compound, symmetry, functional, remark, result
orthorhombic ZnPt2RhO6, "Cmmm, #65", r²SCAN, "has imaginary modes; may be too low, without LO-TO splitting", maximum phonon wavenumber 746 cm⁻¹
orthorhombic K2CdO2, "Pbcn, #60", r²SCAN, -, maximum phonon wavenumber 478 cm⁻¹; highest long-wavelength LO phonon frequency ωLO 478 cm⁻¹; mean phonon frequency 201 cm⁻¹; Debye characteristic temperature from the first moment of the phonon spectrum 386 K; largest gap in the vibrational density of states (VDOS) 15 cm⁻¹; zero-point energy 37.4 meV per atom
CdGa4As4Se, R3m, r²SCAN, -, maximum phonon wavenumber 280 cm⁻¹; highest long-wavelength LO phonon frequency ωLO 280 cm⁻¹; mean phonon frequency 168 cm⁻¹; Debye characteristic temperature from the first moment of the phonon spectrum 323 K; largest gap in the vibrational density of states (VDOS) 0 cm⁻¹; zero-point energy 31.3 meV per atom
Ba3Cu2RuO9, P-3m1, r²SCAN, "may be too low, without LO-TO splitting", maximum phonon wavenumber 601 cm⁻¹
Ba2AuScO6, Fm-3m, r²SCAN, -, maximum phonon wavenumber 737 cm⁻¹; mean phonon frequency 300 cm⁻¹; Debye characteristic temperature from the first moment of the phonon spectrum 576 K; largest gap in the vibrational density of states (VDOS) 168 cm⁻¹; zero-point energy 55.9 meV per atom; specific heat capacity at constant volume cV (T = 298 K) 0.333 J/(g K)
atacamite dicopper chloride trihydroxide, -, r²SCAN, -, maximum phonon wavenumber 3570 cm⁻¹; highest long-wavelength LO phonon frequency ωLO 3570 cm⁻¹; mean phonon frequency 761 cm⁻¹; Debye characteristic temperature from the first moment of the phonon spectrum 1460 K; largest gap in the vibrational density of states (VDOS) 2349 cm⁻¹; zero-point energy 141.5 meV per atom
langasite-type barium niobium gallium silicate, -, r²SCAN, -, maximum phonon wavenumber 1032 cm⁻¹; highest long-wavelength LO phonon frequency ωLO 1028 cm⁻¹; mean phonon frequency 385 cm⁻¹; Debye characteristic temperature from the first moment of the phonon spectrum 739 K; largest gap in the vibrational density of states (VDOS) 79 cm⁻¹; zero-point energy 71.6 meV per atom
BaNbS4, C2/c, r2SCAN+rVV10, "has imaginary modes; may be too low, without LO-TO splitting", maximum phonon wavenumber 515 cm⁻¹